According to r2SCAN, Sn substituting for Pb (site 3 of 3) in Pb4Hf3TiO12 (Pm) (1 in 8) has a substitutional energy of 0.4 eV.